First-principles data

Formula  Space group  Functional  Elastic Debye temperature [K]
Li4Sr3SnGeN6  Cm  GGA-PBEsol  445.2
LuScAu2O6  P2/m, No. 10  GGA-PBEsol  324.0